{"formula": "Mg3Zn2O5", "sg": "R-3m", "xc": "DFT (PBE)", "bulk modulus [GPa]": 155}
{"formula": "Li2CaMn3O8", "sg": "R-3m, rhombohedral", "xc": "SevenNet-l3i5 (machine-learned potential)", "bulk modulus [GPa]": 80}